First-principles data

compound & space group & functional & remark & result & observed \\
\hline
CdSe & P4$_2$/mnm & r²SCAN & doubtful & κ$_{lat}$ ⊥ c at 300 K 2.502 W/(m K) & CdSe (hexagonal, point group 6mm, P63mc): thermal conductivity = 6.2 W/(m K) (single crystal, in the basal plane, 293 K) \\
Ca2TeCl2 & P-3m1 & LDA & - & lowest optical phonon frequency at Γ (imaginary shown as negative) 116.5 cm-1 & - \\
MgCdZn$_2$Se$_4$ & P3m1 & r²SCAN+D3(BJ) & - & effective mass of electrons 0.14 m₀ & - \\
Ni$_2$CuMg$_3$ & P-3m1 & r²SCAN & - & density of states within about 0.2 eV of the Fermi energy 0.471 states/eV per atom & - \\